First-principles data

Q: What does DFT (PBEsol) give for the neptunium fluoride NpF4 (I41/amd, #141)?
A: The magnetization M is 0.60 μB per atom.

Task: estimate the hybrid DFT (HSE06) result for the copper manganese hafnium sulfide Cu2MnHfS4 (I-42m, #121) (+2% biaxial strain parallel to (010)).
Answer: magnetization M 0.00 μB per atom

Q: What does DFT (r2SCAN) give for the tin manganese rhenium oxide Sn2MnReO6 (Fm-3m, #225) (remark: doubtful)?
A: The magnetization M is 0.34 μB per atom.

Q: What does PBEsol+SOC give for the uranium iron silicide UFe2Si2 (I4/mmm, #139) (+2.25% biaxial strain parallel to (001))?
A: The magnetization M is 0.06 μB per atom.

Q: What does DFT (PBEsol) give for the titanium indium aluminum oxide TiIn2AlO6 (R3, #146)?
A: The magnetization M is 0.07 μB per atom.

Q: What does SOGGA give for the Co-Pt-Cu compound Co2PtCu (Pmmm, #47)?
A: The magnetization M is 0.95 μB per atom.

Q: What does hybrid DFT (HSE06) give for MnGeO2 (Cmc21) (+1% biaxial strain in the (010) plane)?
A: The magnetization M is 0.00 μB per atom.

Task: estimate the hybrid DFT (HSE06) result for the cesium plutonium chloride Cs2PuCl6 (P-3m1, #164).
Answer: magnetization M 0.44 μB per atom

Q: What does rev-vdW-DF2 give for FeWO4Cl (Pmmn, #59) (udud magnetic order)?
A: The magnetization M is 0.00 μB per atom.

Task: estimate the DFT (PBEsol) result for Pb2RuTaO6 (P4/mmm) (at 15 GPa).
Answer: magnetization M 0.08 μB per atom

Task: estimate the PBEsol+U result for the magnesium copper zinc oxide MgCuZn2O4 (I-42m, #121) (keeping the MgCdZn2O4 lattice).
Answer: magnetization M 0.13 μB per atom

Task: estimate the DFT (r2SCAN) result for the Cr-Rh-Ni compound CrRhNi2 (F222, #22) (-2.4% biaxial strain parallel to (001)).
Answer: magnetization M 0.00 μB per atom